{"compound": "In3AuSn", "space_group": "Cm", "system": "-3% [010] uniaxial strain", "method": "MACE-MPA-0 (machine-learned potential)", "remark": "doubtful: it relaxed to a cell whose proportions differ from the given one's by over 8%", "volume per atom [Å³/atom]": 25.7}
{"compound": "CuMnSb", "space_group": "I-4m2", "system": "-3% [100] uniaxial strain", "method": "PET-OMat-S (machine-learned potential)", "volume per atom [Å³/atom]": 18.8}